1. bixbyite In2O3 (Ia-3), defect pair of a Mo atom occupying an In lattice site and the O self-interstitial, charge 0, spin 1/2, on the In site with 6 O at a mean 2.19 Å, about C1 symmetry, nucleus: In with 6 O at 2.09 to 2.20 Å, 3.89 Å from the atom with the most spin: HSE (remark: the isotropic part lacks core polarization) smallest-magnitude principal component of the indium-115 hyperfine interaction 64.9 MHz, A(¹¹⁵In) principal value (second largest in magnitude) 65.0 MHz, ¹¹⁵In hyperfine A-tensor eigenvalue with the largest absolute value 71.8 MHz